{"compound": "TaW4Cr", "space_group": "P4/mmm", "method": "DFT (r2SCAN)", "mean Bader basin volume (Ta) [Å³]": 14.1, "mean Bader basin volume (W) [Å³]": 16.9, "mean Bader basin volume (Cr) [Å³]": 11.3}
{"compound": "monoclinic intermetallic Sc₃Pd₂Ag₄", "space_group": "C2/c", "method": "DFT (r2SCAN)", "mean Bader basin volume (Sc) [Å³]": 11.1, "mean Bader basin volume (Pd) [Å³]": 21.6, "mean Bader basin volume (Ag) [Å³]": 21.2}
{"compound": "orthorhombic arsenic(V) sulfide", "space_group": "Fdd2", "method": "r²SCAN+rVV10", "mean Bader basin volume (As) [Å³]": 22.6, "mean Bader basin volume (S) [Å³]": 28.9}
{"compound": "tetragonal intermetallic YZnAl₃", "space_group": "I4mm", "method": "DFT (r2SCAN)", "mean Bader basin volume (Y) [Å³]": 17.1, "mean Bader basin volume (Zn) [Å³]": 26.7, "mean Bader basin volume (Al) [Å³]": 16.8}